{"compound": "CsTiTe2", "space_group": "C2/c", "method": "r2SCAN+D3(BJ)", "maximum local spin moment [Bohr magnetons]": 0.968}
{"compound": "(110)-oriented Ti2FeCoSb2 surface", "space_group": "I-42d", "system": "4.1-Å-thick slab", "method": "DFT-r2SCAN", "maximum local spin moment [Bohr magnetons]": 1.473}